Simulation summary

According to B2GP-PLYP-D3(BJ)//ωB97X-D3(BJ), gaseous SiH(OH)3 (name: trihydroxysilane) (remark: not checked against measurements) has a vertical ionization energy of 11.90 eV and an ionization energy (adiabatic) of 10.55 eV.
At the r2SCAN+rVV10 level, one CO2 molecule in glassy SiO2 of low density (transition state at a single cell's bottleneck: centre to nearest atom of the empty glass 2.83 Å, ring composition 9 Si and 9 O, shortest guest–glass separation C···O 2.89 Å) (remark: the glass is a bond-switching model) shows a total Bader charge of the molecule of -0.03 e, a r_max (longest bond in the molecule) of 1.171 Å, a greatest distance moved by any atom of the glass of 0.14 Å and an E_strain (glass) of 0.03 eV.
At the PBEsol level, the band of the Al-O stretch of OH bonded to two Al (mixed with the motion of the slab's own bonds; one mode per cell) at the reacting site after the step O-H* + SiCl4 → O-SiCl3* + HCl on hydroxylated α-Al2O3(0001) (15.3 bridging OH/nm²) (1.4 nm² supercell) (remark: such values missed their lab check in r2SCAN+rVV10; the product may have lower forms; less sure, as it couples to atoms that were held) shows a harmonic normal-mode frequency of 669 cm⁻¹.
At the RPBE//r2SCAN+rVV10 level, the etch step (*Si)2(*SiH)Si(NH2) + H2O(g) + H2O(g) → (*Si)2(*SiH)Si(OH) + H2O(g) + NH3(g) (H2O replacing NH2, with a second H2O as the proton's relay) on slab of Si(100)-(2×1) with one NH2 and one H bonded to every dimer, NH2 lining one side of the row and H the other (1.18 nm² supercell) (remark: r2SCAN+rVV10 missed its lab check on barriers) shows a forward barrier from the adsorbed state of 1.02 eV, an E_TS (relative to separated reactants) of 0.66 eV and a backward activation energy E_a,b (adsorbed products as reference) of 0.91 eV.
According to B2GP-PLYP-D3(BJ)//ωB97X-D3(BJ), the gas-phase ion-pair formation e⁻ + SiMe2(OEt)2 → SiMe(OEt)2⁺ + CH3⁻ + e⁻ (remark: not checked against measurements) has a thermochemical reaction threshold ΔE(0 K) of 9.70 eV.
According to r2SCAN, interstitial boron diffusion in C54 TiSi2 (path: the lowest for long-range travel along one line) (remark: not checked against measurements) has a migration energy of 1.72 eV, a migration volume ΔV_m = ∂E_m/∂P of 5.2 Å^3, a rate of change of the diffusion barrier with equibiaxial tensile strain in the (001) plane of -130 meV/% and a strain coefficient of the migration energy under uniaxial tension along [100] of -46 meV/%.
At the ωB97M-V//PBE0-D3(BJ) level, the gas-phase reaction Hf(NEtMe)4 → HfH(NEtMe)3 + MeN=CHMe (remark: not checked against measurements; the saddle lies below the separated products) shows an enthalpy of activation at 298 K (one step) of 160.2 kJ mol⁻¹, a Gibbs free energy of activation at 298 K and 1 bar (one step) of 164 kJ mol⁻¹, a Gibbs free energy of activation at 500 K and 1 bar (one step) of 165 kJ mol⁻¹ and a Gibbs free energy of activation at 700 K and 1 bar (one step) of 166 kJ mol⁻¹.
According to HSE06 on r2SCAN geometries, an O atom (bonded to 1 In, 1 Ga and 1 Zn; 3.29 Å from the defect) at an O vacancy (charge +2; the missing O was bonded to 1 In and 2 Zn; nearest metals In at 2.3 Å, Zn at 2.6 Å, Zn at 2.9 Å, Zn at 2.9 Å and Zn at 3.1 Å) in amorphous In-Ga-Zn-O (In:Ga:Zn = 1:3:6) (remark: such values missed their lab check; a learned potential made the glass) has a ¹⁷O quadrupole coupling C_Q (eQV_zz/h) of 5.77 MHz.
According to rev-vdW-DF2, parallel-stacked 5-layer WSe2 with an AbA BcB AbA BcB AbA sequence (stacking listed bottom to top, anions in uppercase) (remark: not checked against measurements) has an a (fixed at the monolayer value) of 3.299 Å, an E_b per interface of 22.48 meV/Å^2, a potential step (top vacuum minus bottom vacuum) of 0.0 mV and a 2D sheet polarization normal to the plane (positive toward the top) of 0.000 pC/m.
According to r2SCAN + Boltzmann transport with a constant mean free path, orthorhombic Pd3Pb2As [Cmc2_1] (crystal structure from r²SCAN, lattice constants ordered c < b < a) (remark: this method missed its lab check) has an effective carrier density derived from the magnitude of the averaged Hall coefficient at 295 K of 1.77 ×10²² cm⁻³ and a Hall mobility at 295 K divided by the mean free path in nm of 1.46 cm2/V·s.
At the HSE06 on r2SCAN geometries level, a Ga atom (bonded to 4 O at 1.82 to 1.89 Å) (the higher in coupling of 2 such) in In-Ga-O in the amorphous phase (In:Ga at. ratio 1:1) (no defects, quench #1) (remark: such values missed their lab check; a learned potential made the glass) shows a ⁷¹Ga quadrupole coupling constant (C_Q) of 14.0 MHz.
According to RPBE, Li2AuGa [F-43m] (remark: not checked against measurements) has a dimensionless electron–phonon coupling λ_el-ph of 0.516, a transport lambda from the Eliashberg transport spectral function, 2∫α²_trF(ω)/ω dω of 0.514 and a logarithmic average phonon frequency ω_log of 10.9 meV.